DFT results

N_i migration along the (011) twin boundary of MnP-structure NiSi; RPBE (remark: not checked against measurements; some host atoms leave their sites in the lowest form); segregation energy from the same defect in bulk NiSi (negative if bound) -0.42 eV